First-principles data

| compound | symmetry | system | functional | work function [eV] |
|---|---|---|---|---|
| FeSb2O6 | P42/mnm | (100) surface, 4.7 Å film | DFT (PBEsol) | 6.1 |
| Ti<sub>6</sub>C<sub>2</sub>O(001) | P4<sub>2</sub>/mnm, tetragonal | 4.6-Å-thick slab | HSEsol | 3.6 |
| ZrTiSiGe(010) | Pm, monoclinic | 12.9-Å-thick slab | r2SCAN meta-GGA | 3.7 |
| Ti2WAl | Fm-3m | (110) surface, 4.5 Å film | HSE06 hybrid DFT | 4.0 |
| Co<sub>2</sub>Fe(101) | I4/mcm, tetragonal | 6.8-Å-thick slab | TASK | 3.7 |
| Ba2IrPdIn4 | Amm2 | (010) surface, 6.8 Å film | DFT (PBEsol) | 3.1 |
| Rh<sub>3</sub>BSn(100) | P4/mbm, tetragonal | 11.4-Å-thick slab | r²SCAN+SOC | 4.3 |
| Mg2Y3Ag | P4/mmm | (110) surface, 5.2 Å film | r2SCAN meta-GGA | 3.6 |